Calculated properties

1. ordered In₀.₅Ga₀.₅As [#156], +1.6% biaxial strain in the (0001) plane, other dimensions held: r2SCAN meta-GGA energy difference ΔE with respect to the unstrained lattice 6.028 meV/atom, mean biaxial stress (tension positive) 2.263 GPa
2. WTiO₄ [#65], +1.5% biaxial strain in the (001) plane: PET-OMAD-S (machine-learned potential) energy difference ΔE with respect to the unstrained lattice 5.917 meV/atom, mean biaxial stress (tension positive) 5.942 GPa
3. In₄PAs₂Sb [#38], -0.8% uniaxial strain along [010]: r2SCAN meta-GGA energy difference ΔE with respect to the unstrained lattice 0.442 meV/atom, uniaxial tensile stress (negative in compression) -0.605 GPa
4. NbPtS₄, 2D sheet, +4.8% biaxial strain in its plane: GFN1-xTB (tight binding) energy difference ΔE with respect to the unstrained lattice 28.45 meV/atom, average in-plane stress (tensile positive) 2.601 N/m
5. In2Ga2AsSb3 [Cm], +1.5% biaxial strain in the (001) plane, other dimensions held: r2SCAN meta-GGA energy difference ΔE with respect to the unstrained lattice 4.932 meV/atom, mean biaxial stress (tension positive) 1.678 GPa
6. ordered Sn₀.₅Si₀.₅O₂ [#4], -0.75% uniaxial strain along [001]: MACE-MPA-0 (machine-learned potential) energy difference ΔE with respect to the unstrained lattice 0.126 meV/atom, uniaxial tensile stress (negative in compression) -0.274 GPa
7. LiNbO3-type zinc metagermanate, +2% biaxial strain in the (0001) plane, other dimensions held: rigid-ion Morse (force field) energy difference ΔE with respect to the unstrained lattice 12.72 meV/atom, mean biaxial stress (tension positive) 10.26 GPa
8. KZn₂BO₃Cl₂ [#155], -1.6% biaxial strain in the (0001) plane: PET-OMat-S (machine-learned potential) energy difference ΔE with respect to the unstrained lattice 3.198 meV/atom, mean biaxial stress (tension positive) -1.505 GPa
9. ferroelectric lithium niobate, +2.4% biaxial strain in the (11-20) plane: PET-MAD-S 1.6 (machine-learned potential) energy difference ΔE with respect to the unstrained lattice 8.412 meV/atom, mean biaxial stress (tension positive) 5.056 GPa
10. ordered Ga₀.₂₅Al₀.₇₅N [#8], +2.4% biaxial strain in the (001) plane, other dimensions held: DFT (PBEsol) energy difference ΔE with respect to the unstrained lattice 16.95 meV/atom, mean biaxial stress (tension positive) 10.25 GPa
11. AgAlSSe [#160], +3% biaxial strain in the (0001) plane, other dimensions held: DFT (PBEsol) energy difference ΔE with respect to the unstrained lattice 17.18 meV/atom, mean biaxial stress (tension positive) 3.828 GPa
12. triniobium octabromide (Nb₃Br₈) [#166], +2% biaxial strain in the (0001) plane: DFT-LDA energy difference ΔE with respect to the unstrained lattice 7.267 meV/atom, mean biaxial stress (tension positive) 2.418 GPa